| Crystal | Case | Functional | Remark | Energy of the transition state with respect to the separated reactants [eV] | Reaction barrier from the adsorbed state [eV] | Shift of the transition-state energy by the inhibitor, inhibited less uninhibited surface, each at its best site [eV] |
|---|---|---|---|---|---|---|
| pristine amorphous HfO2 | reaction Hf(NMe2)4 → Hf(NMe2)3* + NMe2* (Hf(NMe2)4 = tetrakis(dimethylamido)hafnium) at a full inhibitor layer of aniline (bound by aniline → C6H6N* + H*; 1.7 per nm²), less one molecule per cell,, A = 1.19 nm² per cell | rev-vdW-DF2//r²SCAN+rVV10 | not checked against measurements; from a constrained structure, not a true saddle; one patch of a glass that a learned potential made; the constraint may raise the top; the reference layer relaxed to a lower form | -1.71 | 0.86 | 1.22 |